Calculated properties

When Co2 Ir1 (C2/m, No. 12) is calculated with PBEsol+SOC, the net magnetization is 1.02 μB/atom. When a (112̄0)-oriented surface of Fe1 Ni1 Pd1 Pt1 (R3m, No. 160) (8.0 Å thick film) is calculated with GGA-PBEsol, the net magnetization is 1.10 μB/atom. We ran optB88-vdW on Co4 Cu1 Pt2 (R3̄m, No. 166) and found that its net magnetization is 1.03 μB/atom. When Co1 Ir2 Zn1 (P4mm, No. 99) is calculated with BEEF-vdW, the net magnetization is 0.27 μB/atom. When a (0001)-oriented surface of Mn1 Ni3 (P6₃/mmc, No. 194) (6.1 Å thick film) is calculated with GGA-PBEsol, the net magnetization is 1.26 μB/atom. When Al4 Co1 Cu5 (C2/m, No. 12) is calculated with GGA-PBEsol, the net magnetization is 0.06 μB/atom. We ran GGA-PBEsol on a (010)-oriented surface of Ir2 Mn1 Te6 (C2/m, No. 12) (5.9 Å thick film) and found that its net magnetization is 0.34 μB/atom. When Co5 Ti1 (Cmmm, No. 65) is calculated with DFT-LDA, the net magnetization is 0.86 μB/atom.